Computed values

monoclinic HfO2 [P21/c], Sn on Hf's site next to Ta on Hf's site, charge 0, spin 1/2, about C1 symmetry, nucleus: Ta with 7 O at 1.92 to 2.21 Å, part of the defect, 3.45 Å from the atom with the most spin
functional: DD-PBE0 on HSE06 geometries
remark: transition-metal guests' couplings missed their lab check; this charge is never the stable one; the orbital term is left out, and may be large; the isotropic part lacks core polarization
tantalum-181 axial hyperfine constant (A∥ − a)/2: 8.81 MHz

α-cristobalite SiO<sub>2</sub>(101) in reconstructed form, with surface NH<sub>2</sub>, after adsorption of 1.2 HCl per nm², reaction HCl(g) → HCl(surface, split or whole), in-plane supercell area: 1.63 nm2
functional: rev-vdW-DF2//r2SCAN+rVV10
remark: not checked against measurements; the surface is metastable, as it has a lower form
average ΔE of reaction over the coverage range from zero to the present coverage: -0.86 eV
average ΔE of reaction over the coverage range from 0.6 per nm² to the present coverage: -1.09 eV

clean Ge(100)-p(2×2) with buckled dimers, N atom (bonded to H and 2 C) of intact adsorbed pyrrole, coverage = 0.78/nm2
functional: HSE06 ΔSCF on r2SCAN+rVV10 geometries
remark: not checked against measurements; less sure, as electrons probably drifted into a level that the hole pulls down
core-level N 1s binding-energy shift (relative to N bonded to H and 2 C in gaseous pyrrole): -0.68 eV

initially bare GaAs(110), after adsorbing 22.2 F per nm², removal of one surface atom as GaF3(g), 1.35 nm² cell
functional: RPBE//r2SCAN+rVV10
remark: not checked against measurements; a rebuilt layer, which a real surface needn't reach; an upper bound
removal energy at the easiest site found, with any ligands taken from the surface: 1.53 eV

single Ti adatom on suspended graphene with a tetravacancy made by removing one C atom and its three neighbours, each of its 6 edge atoms terminated by one H, at the minimum-energy position
functional: r2SCAN+rVV10
closest Ti–H distance: 2.16 Å

solid Hf2(C7H17N2O)2(OEt)6 (C7H17N2O has SMILES CN(C)CC([O-])CN(C)C), hypothetical P-1 molecular crystal with the packing of its Ti counterpart, primitive cell with Z = 2, disorder represented by an ordered model
functional: rev-vdW-DF2
ρ: 1.709 g/cm3

a-In–Ga–Zn–O with cation ratio In:Ga:Zn = 4:2:3, Ga atom (with a share of the trapped electrons; neighbours O at 1.89, 1.93 and 1.94 Å; nearest metal Zn at 2.68 Å; 1.66 Å from the defect) at an O vacancy holding one H (charge -1; as H on metal; the missing O was bonded to 1 In, 1 Ga and 2 Zn; nearest metals Ga at 1.7 Å, Zn at 1.9 Å, Zn at 1.9 Å, In at 2.6 Å and Ga at 3.2 Å)
functional: HSE06 ΔSCF on r2SCAN geometries
remark: not checked against measurements; a learned potential made the glass; metals trap two of the electrons, and in HSE06 such forms are almost never as stable as charge +1; without the cell's charged background, about 0.2 eV higher per unit of positive charge
Ga 2p XPS binding energy shift vs. the mean over Ga atoms in the defect-free film: -0.24 eV

Si<sub>3</sub>N<sub>4</sub>-covered Si(001), Si atom (bonded to 3 Si at 2.33 to 2.38 Å; 2.3 Å from the defect's centre; 2.6 Å into the Si from the interface) at interstitial H (charge -1; 1.0 Å into the Si from the interface) in a stack
functional: PBEsol ΔSCF on HSE06 geometries
remark: atoms' shifts narrowly missed their lab check; one small model of the interface; the frozen core made Si's shifts 12% too large in test molecules
Si 2p binding energy shift with respect to the average in the interior of defect-free silicon: -1.04 eV
initial-state Si 2p CLS vs. the mean line of the defect-free Si interior: -0.92 eV
final-state component of the Si 2p CLS (vs. defect-free Si interior average): -0.12 eV

the reaction CH2CCHCO* → CHCCHCO* + H* on Al/Ru-terminated RuAl(110)
functional: optB88-vdW//rev-vdW-DF2
remark: the same calculation in rev-vdW-DF2 missed its lab check
reaction barrier measured from the adsorbed reactant: 0.12 eV

amorphous InGaZnO4 with 6.9 OH per nm², band of the C-C stretch of CH3 bonded to C (mixed with the rock of CH3 bonded to C; skeletal bend at C bonded to three C and N; the highest in wavenumber of 4 such; 2 modes per cell) at the reacting site before the step O-SiH2(NHtBu)* + H2O → O-SiH2(OH)* + tBuNH2 (earlier: SiH2(NHtBu)2 binds at O-H and loses NHtBu as tBuNH2), 1.2 nm² cell
functional: r2SCAN+rVV10
remark: such values missed their lab check in r2SCAN+rVV10; one small patch, and a learned potential made the glass
harmonic wavenumber of the lowest mode in the band: 1237 cm⁻¹
max. harmonic freq. in the band: 1243 cm⁻¹

additional C atom in a-Ti<sub>35</sub>Si<sub>22</sub>N<sub>43</sub>, one supercell, rate-limiting saddle of the lowest-barrier percolating path, Si at 1.87 Å and Ti at 1.97 and 1.98 Å nearby, without ZPE
functional: r2SCAN
remark: not checked against measurements; a cell of the glass isn't fully settled; the settled glass's own saddles weren't calculated, which makes the barrier unsure; for H in metallic glasses such barriers are mostly above the measured ones; a learned potential made the glass
activation energy of permeation per atom, from diamond: 2.12 eV

gas-phase silylation reaction Ti(CH<sub>3</sub>)Cl<sub>3</sub> + SiHCl<sub>3</sub> → Ti(SiCl<sub>3</sub>)Cl<sub>3</sub> + CH<sub>4</sub>
functional: r2SCAN-D4//ωB97X-D3(BJ)
remark: not checked against measurements
enthalpy barrier at 298 K with respect to the free reactants on the singlet potential energy surface: 105.8 kJ mol⁻¹

missing O atom near the interface of a HfO<sub>2</sub> film on Si(001), located 6.5 Å into the amorphous HfO<sub>2</sub> film from interface 1, the upper (001) silicon surface
functional: HISS
remark: one site in one model; a lower structure may be missing; the same calculation in HSE06 missed its lab check
+2/+1 CTL with respect to the VBM of Si: 1.07 eV

a-In<sub>2</sub>O<sub>3</sub>, O atom (bonded to 4 In; 3.28 Å from the defect) at interstitial H (charge +1; as a hydroxyl; nearest metals In at 2.4 Å, In at 2.4 Å, In at 2.5 Å, In at 2.7 Å and In at 3.5 Å)
functional: r2SCAN
remark: such values missed their lab check; a learned potential made the glass; the structure isn't a minimum in HSE06
¹⁷O quadrupolar coupling constant C_Q: 2.03 MHz
η<sub>Q</sub>: 0.77

aqueous oxidation of the Si-H bond in SiH<sub>3</sub>-H by H<sub>2</sub>O<sub>2</sub> with HCl, microsolvated by 3 additional waters, 1 M etchant with its components preassociated, oxidation in a single step
functional: PBE0-D3(BJ)/SMD//B3LYP-D4
remark: this method missed its lab check; another saddle is lower in this method
Gibbs free energy barrier at 25 °C (largest rise from the reactants or any preceding minimum): 134.9 kJ mol⁻¹
log10(k<sub>Eyring</sub>/s⁻¹) per bond at 25 °C with 1 mol/L pre-associated etchant: -10.8

reaction Rh(MeCp)(chd)* → Rh(cyclo[CH2CHCHCHCHCH])(MeCp)* + H* on Rh(211) precovered with 7.9 O per nm², 1.78 nm² cell, chd: 1,3-cyclohexadiene
functional: harmonic transition-state theory on optB88-vdW//rev-vdW-DF2
remark: the same calculation in rev-vdW-DF2 missed its lab check on clean surfaces' barriers; the layer rearranges into a higher form than its reference, and a lower one may exist; an adsorbate's ring lies on the surface, and has nearly left its metal; the surface itself rearranges; may be too fast, as any rise to the separated fragments isn't counted
base-10 logarithm of the forward reaction rate constant in s⁻¹ at 200 °C: 1.3
base-10 logarithm of the forward reaction rate constant in s⁻¹ at 300 °C: 3.0
base-10 logarithm of the forward reaction rate constant in s⁻¹ at 400 °C: 4.3

dissociation step H<sub>2</sub>(a) → 2 H(a) over Mo(110) with an adlayer of 12.5 CO per nm², periodic surface cell of 1.12 square nanometres
functional: r2SCAN+rVV10//rev-vdW-DF2
remark: not checked against measurements
surface reaction energy ΔE, each adsorbate in its own cell: -1.59 eV

the reaction Zr(CH3O)(MeCp)2* → Zr(MeCp)2* + CH3O* on Al-terminated D023-ZrAl3(110)
functional: rev-vdW-DF2
remark: this method puts whole depositions too far uphill
surface reaction energy ΔE, each adsorbate in its own cell: 0.06 eV

a-In–Ga–Zn–O with cation ratio In:Ga:Zn = 3:1:2, In atom (bonded to 6 O; 3.47 Å from the defect) at an O vacancy holding two H (charge +2; as one H on metal and a hydroxyl; the missing O was bonded to 4 In; nearest metals In at 2.1 Å, In at 2.3 Å, In at 2.3 Å, In at 2.6 Å and Ga at 3.5 Å)
functional: r2SCAN
remark: such values missed their lab check, which had only other elements; a learned potential made the glass
C_Q (e²qQ/h) of ¹¹⁵In: -369 MHz
η<sub>Q</sub>: 0.41

ZnTe [F-43m], B on Zn's site, charge +1, no free-carrier scattering, 1e20 defects/cm³
functional: PBEsol (partly with r2SCAN force constants) + T-matrix and Boltzmann transport
remark: the same calculation in r2SCAN missed its lab check on dopants that give free carriers
average phonon-defect scattering rate at 0.5 THz due to the mass difference only: 0.018 ns⁻¹
average phonon-defect scattering rate at 1 THz due to the mass difference only: 0.43 ns⁻¹
average phonon-defect scattering rate at 1.5 THz due to the mass difference only: 5.2 ns⁻¹
average phonon-defect scattering rate at 2 THz due to the mass difference only: 18 ns⁻¹

hydroxyl-covered hexagonal La<sub>2</sub>O<sub>3</sub>(0001) bearing 10.0 OH groups per square nanometer, surface O atom (bonded to H and 2 La; accepting an H bond from O, donating an H bond to O; 0.4 Å below the adsorbate-free surface's top heavy atom) beside the adsorbed product of the step OH* + H2O2 → OOH* + H2O, coverage = 0.83/nm2
functional: r2SCAN ΔSCF on r2SCAN+rVV10 geometries
remark: its lab check passed, but had no case like this; one of several forms of this termination; the surface is metastable, as it has a lower form; the substrate's O line converged slowly; the product may have lower forms
initial-state component of the O 1s binding energy shift with respect to the substrate line: 1.02 eV

gallium(III) phosphide (GaP), zirconium at the gallium position (Zr<sub>Ga</sub>), charge -1, spin 1, about Td symmetry, nucleus: P with 4 Ga at 2.35 to 2.36 Å, 9.74 Å from the atom with the most spin, mean of 12 alike
functional: PBEsol on HSE06 geometries
remark: a mean over unlike nuclei or directions; the isotropic part lacks core polarization; in a test radical the isotropic part was over 25% off the all-electron value
isotropic ³¹P hyperfine coupling constant: 3.21 MHz
b(³¹P) (A∥ = a + 2b): 0.15 MHz

amorphous In-Ga oxide (In:Ga = 1:2), O atom (bonded to 3 Ga; 2.69 Å from the defect) at an O vacancy (charge +2; the missing O was bonded to 2 In and 1 Ga; nearest metals In at 2.1 Å, Ga at 2.2 Å, In at 2.5 Å, In at 2.9 Å and In at 3.1 Å)
functional: HSE06 on r2SCAN geometries
remark: such values missed their lab check; a learned potential made the glass; includes a lasting rearrangement of the glass
¹⁷O quadrupolar coupling constant C_Q: 5.50 MHz

Co substituting for Ti at the (101) twin boundary in C54 TiSi2, 2.49 solute atoms per nm², with a the shortest axis and c the longest
functional: LAK + Landauer transport
remark: the same calculation in r2SCAN missed its lab check on pure metals' clean boundaries; may not be converged
excess specific resistance relative to the clean boundary: 1.56 fΩ m²
specific resistance: 2.53 fΩ m²
electron reflection coefficient R (mean): 62.1 %
Landauer conductance divided by cross-sectional area: 0.2454 ×10¹⁵ S/m²

Si dangling bond (backed by three C) with added NH2 near the interface of Al2O3 on 4H-SiC(0001), 0.9 Å deep in 4H-SiC, interface 1, Si-face (0001) 4H-SiC/Al<sub>2</sub>O<sub>3</sub>
functional: HSE06
remark: one site in one model; the passivant also bonds to other atoms; its depth differs with its charge
total spin magnetization in charge state 0: 0.00 μB

non-crystalline Ga-Zn oxide of metal composition Ga:Zn = 5:1, O atom (bonded to 3 Ga; 3.53 Å from the defect) at interstitial H (charge -1; as H on metal; nearest metals Zn at 1.7 Å, Ga at 1.7 Å, Ga at 2.6 Å, Ga at 2.6 Å and Ga at 3.3 Å)
functional: r2SCAN
remark: such values missed their lab check; a learned potential made the glass; usually not the lowest form at this charge
¹⁷O quadrupolar coupling constant C_Q: 4.44 MHz
η<sub>Q</sub>: 0.60

MoP [P-6m2], free-standing 0.65 nm thick (11-20) film, 4 atomic layers, with 5.6 O atoms/nm² adsorbed in an ordered layer on the top face, 300 K, current along [0001]
functional: RPBE on rescaled r2SCAN geometries
remark: not checked against measurements; a lower magnetic state may have been missed; functionals differ widely on its moments; very sensitive to the Fermi level
width-normalized ballistic conductance: 3.57 G₀/nm
ballistic conductance per unit cross-sectional area: 0.424 ×10¹⁵ S/m²
bulk-normalized ballistic conductance per area: 0.576
fraction of bulk conductivity at the same constant scattering time: 0.351
relative contribution of the majority spin channel to the total ballistic conductance: 39 %
ballistic conductance normalized to the clean-film value in the same crystallographic direction: 0.652

hydroxylated wz-ZnO(0001) (5.6 μ-OH nm⁻²), surface O atom (bonded to Zn, and to B of the adsorbate; accepting an H bond from O; 0.5 Å above the adsorbate-free surface's top heavy atom) beside intact adsorbed BCl3, coverage = 0.92/nm2
functional: r2SCAN on r2SCAN+rVV10 geometries
remark: the slab has an unscreened polarization field; at best metastable, as a reacted form is lower; a bond of the surface opens
initial-state Bader charge of O (no core hole): -1.49 e
Bader charge on core-ionised O, counting the hole's positive charge: -0.89 e

near-interfacial V_O defect with one H atom added, a-Al<sub>2</sub>O<sub>3</sub> on a-SiO<sub>2</sub>, within non-crystalline SiO<sub>2</sub>, 1.7 Å from interface no. 1
functional: r2SCAN
remark: one site in one model; the passivant doesn't stay bonded at the defect; the same calculation in HSE06 missed its lab check
+3/+1 trap level above the valence band edge of amorphous Al<sub>2</sub>O<sub>3</sub>: 0.91 eV

additional Cl atom in a-W<sub>2</sub>C, ensemble average over cells, strongest binding site half occupied when equilibrated with ideal Cl<sub>2</sub> gas
functional: RPBE on rescaled r2SCAN geometries
remark: not checked against measurements; a most stable site has a host atom moved to another place, and a lower one may have been missed; a site's energy may be too low, if the glass itself settled; a learned potential made the glass
gas pressure at 25 °C as log₁₀(p/bar): 77.9
gas pressure at 100 °C as log₁₀(p/bar): 64.2
gas pressure at 400 °C as log₁₀(p/bar): 39.8

N substituting for Si near the interface between SiO<sub>2</sub> and Si(001), depth 1.5 Å in Si (interface 2), 2 O + 2 Si coordination
functional: HSE06
remark: one site in one model; one charge is only metastable; a nearby site is lower; a lower state of another sort isn't counted; includes a wider rearrangement of the stack; its rebonding leaves an atom further out short of a bond; this method missed its lab check
-1/-2 CTL with respect to the VBM of Si: 4.07 eV
trap depth below the Si conduction band, -1/-2 transition: -2.95 eV
-1/-2 trap level above the valence band edge of amorphous SiO<sub>2</sub>: 7.93 eV
E<sub>c</sub> − E(-1/-2), amorphous SiO<sub>2</sub>: -0.46 eV
-1/-3 CTL with respect to the VBM of Si: 2.76 eV
trap depth below the Si conduction band, -1/-3 transition: -1.63 eV

a-Ga<sub>2</sub>O<sub>3</sub>, O atom (bonded to 3 Ga; 3.26 Å from the defect) at an O vacancy holding one H (charge -1; as H on metal; the missing O was bonded to 3 Ga; nearest metals Ga at 1.7 Å, Ga at 1.9 Å, Ga at 2.1 Å, Ga at 3.1 Å and Ga at 3.3 Å)
functional: r2SCAN
remark: not checked against measurements; a learned potential made the glass; metals trap two of the electrons; includes a lasting rearrangement of the glass; without the cell's charged background, about 0.2 eV higher per unit of positive charge; with the core hole its sign may differ
O 1s binding energy shift without final-state effects, relative to the O average in the defect-free film: -0.34 eV
initial-state O 1s core-level binding energy shift relative to the same atom in the defect-free structure: -0.18 eV